First-principles data

1. W$_{2}$Mo$_{3}$Se$_{10}$ (space group Cm), free-standing 2D crystal, layer number N = 1: DFT (LDA) EA 4.0 eV
2. SrAgBi (space group F-43m), (110)-oriented surface, slab thickness = 5.0 Å: TM EA 2.9 eV
3. HfZrS$_{2}$Se$_{2}$ (space group Cm), free-standing 2D crystal, 3-layer stack: rVV10 EA 5.3 eV
4. Ag2TlAsS4 (space group I222), (010) surface, 10.2 Å film: DFT-r2SCAN EA 4.1 eV
5. BaZnTiSe4, (100) film, about 12 Å thick (on the ordered crystal's own axes), with S for the outermost Se: DFT-HSE06 EA 3.6 eV
6. KHBr2 (space group P63/mmc), (11-20) surface, 5.1 Å film: HSEsol EA 1.8 eV
7. RbErO$_{2}$ (space group R-3m), (11-20)-oriented surface, slab thickness = 5.2 Å: DFT-PBEsol EA 2.5 eV
8. LiScF$_{4}$ (space group I4$_{1}$/a), (001)-oriented surface, slab thickness = 10.0 Å: DFT-PBEsol EA 3.1 eV
9. Bi$_{3}$SbS$_{6}$, (110)-cut slab, thickness ≈ 8 Å, indices referred to the ordered cell, Te substituted for the outermost S: mTASK EA 4.1 eV
10. Ca$_{2}$MgS$_{3}$ (space group Immm), (100)-oriented surface, slab thickness = 11.6 Å: r2SCAN+D3(BJ) EA 2.4 eV
11. WMoVSe$_{6}$, Mo$_{Se}$[0] defect (next to 2 Mo and 1 W) in a sheet, supercell size: 27 atoms: DFT-r2SCAN (remark: doubtful) EA 4.4 eV
12. K$_{2}$LiInAs$_{2}$ (space group Cmce), (110)-oriented surface, slab thickness = 9.9 Å: optPBE-vdW EA 3.0 eV
13. K$_{2}$Sn$_{3}$Te$_{5}$ (space group C2/m), (100)-oriented surface, slab thickness = 13.6 Å: HISS EA 3.4 eV
14. Sn2PtS4Se2, sheet: DFT-PBEsol (remark: doubtful) EA 4.9 eV
15. MnPt3O8 (space group R-3m), sheet, 1 layer: GAM (remark: not the ground state) EA 5.9 eV
16. NiTi2O5 (space group Cmcm), (001) surface, 9.8 Å film: r2SCAN+rVV10 EA 3.5 eV
17. Pb2CdSe3 (space group P-3m1), (10-10) surface, 7.3 Å film: DFT-PBEsol EA 4.0 eV
18. Ga$_{2}$SeS, As$_{S}$ defect in a sheet, 1 in every 8 substituted: DFT-HSE06 (remark: doubtful) EA 5.2 eV
19. Rb$_{2}$HOBr (space group P2$_{1}$/m), (010)-oriented surface, slab thickness = 4.4 Å: DFT-r2SCAN EA 1.1 eV
20. HgGa$_{4}$Sb$_{4}$Te (space group R3m), (11-20)-oriented surface, slab thickness = 8.7 Å: DFT (LDA) EA 4.2 eV
21. Bi$_{2}$SSeI$_{2}$, Cl$_{I}$ defect (site 2 of 2) in a sheet, 1 in every 12 substituted: HISS (remark: doubtful) EA 4.5 eV
22. RaSr2F6 (space group I4/mmm), (100) surface, 8.4 Å film: HLE16 EA 1.2 eV
23. Cu$_{2}$CrS$_{4}$, Fe$_{Cu}$ defect in a sheet, 1 in every 8 substituted: DFT-PBEsol EA 5.2 eV
24. HgTeSe$_{2}$ (space group C2/m), free-standing 2D crystal, 2-layer stack: rVV10 EA 4.4 eV
25. GeAs$_{2}$ (space group Pbam), free-standing 2D crystal, layer number N = 1: HSE06+D3(BJ) EA 3.7 eV
26. MgCu$_{2}$SiSSe$_{3}$ (space group Cm), (010)-oriented surface, slab thickness = 11.9 Å: SCAN+rVV10 EA 3.8 eV
27. ZrSn$_{2}$S$_{2}$Se$_{4}$, free-standing 2D crystal: SCAN+rVV10 (remark: doubtful) EA 5.7 eV
28. LaCN$_{2}$F (space group P2$_{1}$/m), (110)-oriented surface, slab thickness = 6.3 Å: DFT-HSE06 (remark: doubtful: the cells may differ in a second way, such as a distortion that only some of them made, so their differences needn't come from the stated change) EA 1.4 eV
29. CdZn4SeTe4 (space group Imm2), (100) surface, 4.3 Å film: DFT-PBEsol EA 3.2 eV
30. AgCd$_{2}$GaSe$_{4}$ (space group I-42m), (100)-oriented surface, slab thickness = 15.0 Å: DFT-r2SCAN EA 5.0 eV
31. Cd$_{2}$ZnSSe$_{2}$ (space group P3m1), (11-20)-oriented surface, slab thickness = 10.3 Å: optPBE-vdW EA 4.5 eV
32. K2UO4 (space group I4/mmm), (001) surface, 19.8 Å film: HSEsol EA 0.9 eV